| Crystal | System | Functional | Remark | Reaction enthalpy at 298 K [eV] |
|---|---|---|---|---|
| the reaction MoCp(CO)2(NO)(g) + 1/4 CH3CH(CH3)OH(g) → Mo(s) + 1/4 CH3C(CH3)O(g) + 11/8 CH2CHCCH(g) + 3/2 CO2(g) + 1/2 N2(g) | - | CCSD(T) with measured sublimation enthalpies | - | 0.45 |
| reaction Rh(C2H4)2(acac)(g) + 23/4 O2(g) → Rh(s) + 2 C2H4(g) + 5 CO2(g) + 7/2 H2O(g) | acac: acetylacetonate | ωB97M(2) with measured sublimation enthalpies | the same calculation in ωB97M-V missed its lab check | -24.78 |
| the reaction Ru(cymene)(chd)(g) + 32 N2O(g) → Ru(s) + 16 CO2(g) + 11 H2(g) + 32 N2(g) | chd: 1,3-cyclohexadiene, cymene: p-cymene | CCSD(T) with measured sublimation enthalpies | - | -94.78 |
| reaction Ir(C2H4)2Cp(g) + 18 HCOOH(g) → Ir(s) + 27 CO(g) + 31/2 H2(g) + 9 H2O(g) | - | CCSD(T) with measured sublimation enthalpies | - | 14.09 |